Computed values

When the WMo₃Si₈ (010) surface [Immm, No. 71] (11.8 Å film) is calculated with PBE, the workfunction is 4.46 eV. When a (0001) film of Co (about 12 Å thick, with Ir for the outermost Co) is calculated with PBEsol, the workfunction is 5.54 eV. When the MnP-type WP (100) surface (8.6 Å film) is calculated with PBE, the workfunction is 4.94 eV. We ran PBE on the (100) surface of PdNiGe2 [Pmn21] (3.6 Å film) and found that its workfunction is 4.81 eV. When a (100) film of Ni2GeSi (about 9 Å thick) is calculated with PBEsol, the workfunction is 4.68 eV. When the (11-20) surface of NiAs-type ZrTe [P63/mmc] (5.5 Å film) is calculated with PBEsol, the workfunction is 3.73 eV. Experiment gives Cr (Im-3m) a work function of 4.5 eV (in vacuum). When the Cr (111) surface [Im3̄m, No. 229] (5.7 Å film) is calculated with r²SCAN+rVV10 (remark: doubtful), the workfunction is 4.15 eV. When the (11-20) surface of SrPtAs [P63/mmc] (8.6 Å film) is calculated with PBE, the workfunction is 3.64 eV. We ran PBEsol on the Cu₃AgCo (010) surface [Imm2, No. 44] (7.2 Å film) and found that its workfunction is 4.55 eV. When the (100) surface of ZrTiPt2Si2 [Pmn21] (7.7 Å film) is calculated with PBEsol, the workfunction is 4.55 eV. When the FeB-type TiSi (010) surface (3.6 Å film) is calculated with PBEsol, the workfunction is 4.32 eV. We ran LDA on the MnP-type PdSi (010) surface (6.9 Å film) and found that its workfunction is 4.91 eV.